First-principles data

formula  system  functional  remark  shortest Al-Co distance from the solute [Å]  shortest Al-Si distance from the solute [Å]  net atomic charge of the Al solute (Bader) [e]  Voronoi cell volume of the Al solute [Å^3]
Al in place of Si at the coincident-lattice interface between the Si-terminated (111) face of CoSi2 and the (110) face of bcc Ta  most stable site, one solute atom per 1.22 nm², matched at 5:8 surface cells, rotated by 24.7°, Ta strained by 0.5% and -1.5%  r²SCAN  an idealized interface, with no sites tried inside the Ta  2.36  2.54  2.20  13.8